Simulation summary

When LaYO2(O2) (P2_1/m) is calculated with DFT (r2SCAN), the crystallographic density D_x is 5.71 g/cc, the ΔE vs. competing phases is 25 meV per atom and the cohesive energy of the solid is 6.38 eV atom⁻¹.
We ran r2SCAN+U on gurimite (barium orthovanadate) and found that its formation energy per atom is -3.08 eV atom⁻¹.
When Sr3PbSe4 (Pm-3m) is calculated with a search for surface states (r2SCAN+rVV10), the theoretical energy range of the band gap covered by surface states is 0.42 eV, the theoretical intrusion of filled surface bands into the bulk gap is 0.42 eV and the theoretical band gap narrowing due to unoccupied surface states is 0.00 eV.
We ran RPBE on a TaNi5Be2(110) slab (Cmmm) and found that its RPBE adsorption energy of H is -0.53 eV.
We ran r2SCAN+U ΔSCF, scaled to measurement on Li4Ca3Si2N6 (C2/m) and found that its estimated energy of the first Ce³⁺ 4f–5d absorption band is 2.31 eV.
When SrAl2C2 (I4/mmm) is calculated with DFT (r2SCAN), the average volume per atom is 14.5 Å³ per atom.
We ran DFT (r2SCAN) on a Mo15N16(20-1) slab (Cm) and found that its γ_surf is 2.27 J m⁻².
When the (114) surface of CsIn2SbSe2 (P-4m2) is calculated with r2SCAN+rVV10, the γ_surf is 0.38 J m⁻².
We ran PET-MAD on a perovskite-type CeRh3B(100) slab and found that its MLIP molecular adsorption energy of N2 (MLIP-relaxed structures) is -1.03 eV.
We ran DFT (r2SCAN) on Ti2Ge3Si (C2) and found that its crystallographic density D_x is 6.16 g/cc, its ΔE vs. competing phases is 78 meV per atom, its cohesive energy of the solid is 4.68 eV atom⁻¹ and its N(E_F) is 0.34 per eV per atom.
We ran DFT (r2SCAN) on Na6CrO4(O2)2 (P2_1/m) and found that its K_0 is 32 GPa.
When ZnGaPS (Pmn2_1) is calculated with DFT (r2SCAN), the formation energy per atom is -0.72 eV atom⁻¹.